Crystal & Space group & Case & Functional & Remark & Result \\
\hline
SrAgO2 (strontium silver oxide) & C2/m & +2.4% strain along [001], no Poisson relaxation & r²SCAN & without LO-TO splitting & highest zone-center phonon frequency 504 cm-1 \\
Rb2CaThS4 (rubidium calcium thorium sulfide) & P2/m & - & GGA-PBEsol & - & transverse speed of sound in a polycrystal 2.366 km/s; elastic Debye temperature 257.1 K \\